First-principles data

## C$_{14}$H$_{23}$NO$_2$ in No. 2
HSE06 results
calculated band gap: 6.0 eV